(2×1)-reconstructed Ge(100) surface with one OH/H pair on every dimer and all OH on the same side of the row, etch step (*Ge)2(*GeH)Ge(OH) + H2O(g) + H2O(g) → (*Ge)2Ge(OH)2 + *GeH2 + H2O(g) (H2O breaking the Ge-Ge dimer bond, with a second H2O as the proton's relay), at the Ge that loses its 2.51 Å bond, starting from O at 1.80 Å and Ge at 2.44, 2.45, 2.51 Å, 1.28 nm² surface cell
functional: HSE06-D3(BJ)//r2SCAN+rVV10
remark: not checked against measurements
combined adsorption energy E_ads of both molecules in the pre-reaction complex (negative if favourable): -1.33 eV
net energy change from isolated reactants to isolated products: -0.06 eV
reaction energy from separated reactants to adsorbed products: -0.57 eV
desorption energy E_des of the volatile product: 0.52 eV

SiO2(101) surface in the α-cristobalite phase with a silanol number of 4.9 OH/nm² (single silanols), etch step (*O)SiF3 + H2O(g) + H2O(g) → *OH + H2O(g) + SiF3(OH)(g) (H2O breaking the last Si-O back bond, with a second H2O as the proton's relay; once the site has reacted with 2 HF), 1.63 nm² slab model
functional: HSE06-D3(BJ)//r2SCAN+rVV10
remark: not checked against measurements
combined adsorption energy E_ads of both molecules in the pre-reaction complex (negative if favourable): -1.39 eV
net energy change from isolated reactants to isolated products: 0.22 eV
reaction energy from separated reactants to adsorbed products: -0.94 eV
ΔE for desorbing both volatile reaction products: 1.16 eV

β-phase Si3N4 (0001) surface functionalized with fluorine at 6.0 atoms/nm² and NH at 6.0 groups/nm², etch step (*N)SiF3 + HF(g) + H2O(g) → *NH + H2O(g) + SiF4(g) (HF breaking the last Si-N back bond, with H2O as the proton's relay; once the site has reacted with 2 HF), 1.50 nm² slab model
functional: RPBE//r2SCAN+rVV10
remark: not checked against measurements
combined adsorption energy E_ads of both molecules in the pre-reaction complex (negative if favourable): -0.36 eV
net energy change from isolated reactants to isolated products: -1.35 eV
reaction energy from separated reactants to adsorbed products: -1.25 eV
ΔE for desorbing both volatile reaction products: -0.10 eV